Computed values

Crystal & Space group & Theory & Specific surface energy [J m⁻²] \\
\hline
Ti3SiO (010) & Cmcm & r2SCAN meta-GGA & 2.03 \\
Ba2P2S6 (001) & P-1 & r²SCAN+rVV10 & 0.32 \\
Cu11Au7Si2 (010) & C2 & r2SCAN meta-GGA & 1.21 \\
PtGe3O8 (101) & P-421m & DFT (PBEsol) & 1.25 \\